AlGa2BSb3As (space group Pm) | r²SCAN | volume 24.5 Å³ per atom
IrCoCu2Al4 (space group Cmm2) | GGA-PBEsol | density of states within about 0.2 eV of the Fermi level 0.095 states/eV per atom | shear modulus (Hill average) 95.73 GPa | Young's modulus (Hill average) 242.7 GPa | Poisson's ratio (Hill average) 0.268 | longitudinal speed of sound in a polycrystal 6.168 km/s | transverse speed of sound in a polycrystal 3.474 km/s